LDA gives hexagonal B2NAs (P-6m2, hexagonal) (remark: doubtful: it includes the strain energy of another functional's geometry) an energy of formation of 0.62 eV per atom.